Computed values

We ran r2SCAN meta-GGA on tetragonal Sc2Mn2Co3Ni in P-4m2 and found that its FM stabilisation energy with both spin configurations on a common structure is 69.5 meV per magnetic atom, its Δ(E_AFM − E_FM) per +1% volumetric strain is -1.98 meV per magnetic atom, its relative volume difference between parallel and antiparallel spin alignments (parallel minus antiparallel) is -1.30 % and its local moment size ratio m_FM/m_AFM is 1.02.

We ran r2SCAN+U on trigonal CoAu2CrO4 in P-3m1 and found that its FM stabilisation energy with both spin configurations on a common structure is -14.2 meV per magnetic atom, its Δ(E_AFM − E_FM) per +1% volumetric strain is 3.34 meV per magnetic atom, its relative volume difference between parallel and antiparallel spin alignments (parallel minus antiparallel) is 0.30 %, its local moment size ratio m_FM/m_AFM is 1.01, its absolute change in E_AFM − E_FM at ΔV/V = +1% is 3.34 meV per magnetic atom and its magnitude of ΔV/V needed to equalise the energies of the two magnetic phases is 3.0 %.

We ran r2SCAN+U on rhombohedral NaLiV2Cl6 in R3 and found that its FM stabilisation energy with both spin configurations on a common structure is -7.9 meV per magnetic atom, its Δ(E_AFM − E_FM) per +1% volumetric strain is 1.10 meV per magnetic atom, its relative volume difference between parallel and antiparallel spin alignments (parallel minus antiparallel) is 0.51 %, its local moment size ratio m_FM/m_AFM is 1.01, its absolute change in E_AFM − E_FM at ΔV/V = +1% is 1.10 meV per magnetic atom and its magnitude of ΔV/V needed to equalise the energies of the two magnetic phases is 5.5 %.

We ran r2SCAN meta-GGA on 2H delafossite cuprous chromite and found that its FM stabilisation energy with both spin configurations on a common structure is -27.1 meV per magnetic atom, its Δ(E_AFM − E_FM) per +1% volumetric strain is 5.33 meV per magnetic atom, its relative volume difference between parallel and antiparallel spin alignments (parallel minus antiparallel) is 1.12 %, its local moment size ratio m_FM/m_AFM is 1.02, its absolute change in E_AFM − E_FM at ΔV/V = +1% is 5.33 meV per magnetic atom and its magnitude of ΔV/V needed to equalise the energies of the two magnetic phases is 3.2 %.

We ran r2SCAN meta-GGA on MnCu4In in F-43m and found that its FM stabilisation energy with both spin configurations on a common structure is 68.1 meV per magnetic atom, its Δ(E_AFM − E_FM) per +1% volumetric strain is -0.73 meV per magnetic atom, its relative volume difference between parallel and antiparallel spin alignments (parallel minus antiparallel) is -0.11 % and its local moment size ratio m_FM/m_AFM is 1.00.

We ran r2SCAN+U on rhombohedral NaCuV2Cl6 in R3 and found that its FM stabilisation energy with both spin configurations on a common structure is -9.3 meV per magnetic atom, its Δ(E_AFM − E_FM) per +1% volumetric strain is 0.17 meV per magnetic atom, its relative volume difference between parallel and antiparallel spin alignments (parallel minus antiparallel) is 0.11 %, its local moment size ratio m_FM/m_AFM is 1.01, its absolute change in E_AFM − E_FM at ΔV/V = +1% is 0.17 meV per magnetic atom and its magnitude of ΔV/V needed to equalise the energies of the two magnetic phases is 45.0 %.

When rhombohedral vanadium diiodide in R-3m is calculated with r2SCAN+rVV10, the FM stabilisation energy with both spin configurations on a common structure is -17.8 meV per magnetic atom, the Δ(E_AFM − E_FM) per +1% volumetric strain is 1.56 meV per magnetic atom, the relative volume difference between parallel and antiparallel spin alignments (parallel minus antiparallel) is 1.35 %, the local moment size ratio m_FM/m_AFM is 1.02, the relative decrease in the AFM stabilization energy for a 1% volume expansion is 8.8 % and the energy of the ferromagnetic state relative to the antiferromagnetic state at the same geometry is 18 meV per magnetic atom.

We ran r2SCAN meta-GGA on orthorhombic LaFeNi4 in Cmmm and found that its FM stabilisation energy with both spin configurations on a common structure is 57.0 meV per magnetic atom, its Δ(E_AFM − E_FM) per +1% volumetric strain is -0.22 meV per magnetic atom, its relative volume difference between parallel and antiparallel spin alignments (parallel minus antiparallel) is -0.09 % and its local moment size ratio m_FM/m_AFM is 1.19.